Calculated properties

compound, space group, case, method, remark, result, measured
KNbO3, Amm2, "Bi substituting for Nb, 1 in 6", r2SCAN+D3(BJ)-ATM, doubtful: it includes the strain energy of another functional's geometry, ΔE_sub 7.6 eV, -
chalcopyrite GaInSb2, -, -, HSE03, -, calculated lowest direct band-gap energy E_dir 0.322 eV, "Ga0.5In0.5Sb (alloy, F-43m): band gap = 0.34 eV"
Co4Cr, "I4/m, no. 87", "(001) facet, 6.9 Å film", r2SCAN meta-GGA, "doubtful: the cells may be in different spin or electronic states, so their differences needn't come from the stated change", surface energy per unit area 2.6 J m-2, -
Cd2Ga8P8SeS, Pm, -, DFT (PBEsol), -, hole effective mass (harmonic mean over directions) 0.215 m₀; enthalpy of mixing ΔH_mix from the R3m end members CdGa4P4S and CdGa4P4Se 0.220 meV per atom, -